Ti6Ga2N (P4/mmm, #123); r2SCAN meta-GGA; density 5.48 g/cm³; energy above competing phases 54 meV/atom; cohesive energy 5.04 eV/atom; states at Fermi level 0.80 per eV per atom
Na2CeCu2Te4 (C2/m, #12); r2SCAN+rVV10; density 5.57 g/cm³; energy above competing phases 36 meV/atom; cohesive energy 3.65 eV/atom; states at Fermi level 0.47 per eV per atom